{"formula": "SnSSe/HfSe₂ heterobilayer (top/bottom) in AbC/BaC stacking, upper layer Se-Sn-S bottom to top", "case": "sites lettered from the bottom, anions in capitals, strained to a common lattice", "xc": "HSE06-D3(BJ) on r2SCAN+rVV10 geometries", "remark": "not checked against measurements", "electrostatic potential step Δφ across the slab (vacuum above minus below) [mV]": -366.2}
{"formula": "pair of Ga₂Te₃ monolayers isostructural with α-In₂Se₃ and stacked as AbBcA (lower, fourfold side down) and BaCcB (upper, fourfold side up)", "case": "sites lettered from the bottom, anions in capitals", "xc": "rev-vdW-DF2", "remark": "not checked against measurements; rough, as the gap is nearly or fully closed; a layer's own planes slip at some shifts, so it may keep its form only by symmetry", "electrostatic potential step Δφ across the slab (vacuum above minus below) [mV]": 14.6, "rigid-layer shear mode frequency [cm⁻¹]": 12.4, "rigid-layer breathing mode frequency [cm⁻¹]": 20.5, "site-averaged interlayer electrostatic potential difference φ_upper − φ_lower [mV]": 5.5}
{"formula": "ZrSe₂ with a parallel MgBr₂ layer on top in AbC CaB stacking", "case": "sites lettered from the bottom, anions in capitals, strained to a common lattice", "xc": "HSE06-D3(BJ) on r2SCAN+rVV10 geometries", "remark": "not checked against measurements", "electrostatic potential step Δφ across the slab (vacuum above minus below) [mV]": 81.5}
{"formula": "antiparallel bilayer of CdI2-type ZnBr2 on PtSe2 midway between AbC AcB and AbC BaC stacking", "case": "sites lettered from the bottom, anions in capitals, strained to a common lattice", "xc": "HSE06-D3(BJ) on r2SCAN+rVV10 geometries", "remark": "not checked against measurements", "electrostatic potential step Δφ across the slab (vacuum above minus below) [mV]": 132.9}
{"formula": "a bilayer of H-WSTe (S-W-Te from the bottom) in AbA CaC stacking", "case": "sites lettered from the bottom, anions in capitals", "xc": "rev-vdW-DF2", "remark": "not checked against measurements; rough, as the gap is nearly or fully closed", "electrostatic potential step Δφ across the slab (vacuum above minus below) [mV]": 2634.0, "rigid-layer shear mode frequency [cm⁻¹]": 12.6, "rigid-layer breathing mode frequency [cm⁻¹]": 25.6}
{"formula": "antiparallel bilayer of CdI₂-type ZnBr₂ on SnSe₂ with AbC BaC stacking", "case": "sites lettered from the bottom, anions in capitals, strained to a common lattice", "xc": "HSE06-D3(BJ) on r2SCAN+rVV10 geometries", "remark": "not checked against measurements", "electrostatic potential step Δφ across the slab (vacuum above minus below) [mV]": 76.1}
{"formula": "bilayer of GaSe-type In2SeTe (Se-In-In-Te from the bottom) in AbbA CaaC stacking", "case": "sites lettered from the bottom, anions in capitals", "xc": "HSE06-D3(BJ) on r2SCAN+rVV10 geometries", "remark": "not checked against measurements", "electrostatic potential step Δφ across the slab (vacuum above minus below) [mV]": 508.7}
{"formula": "double-layer WSSe with AbA BcB stacking order and S-terminated outer surfaces (planes S, W, Se, Se, W, S)", "case": "at -2% biaxial strain, sites lettered from the bottom, anions in capitals", "xc": "rev-vdW-DF2", "remark": "not checked against measurements", "electrostatic potential step Δφ across the slab (vacuum above minus below) [mV]": -31.2, "rigid-layer shear mode frequency [cm⁻¹]": 14.8, "rigid-layer breathing mode frequency [cm⁻¹]": 26.6, "ΔEVB at K (two highest valence bands) [meV]": 41, "site-averaged interlayer electrostatic potential difference φ_upper − φ_lower [mV]": -28.6}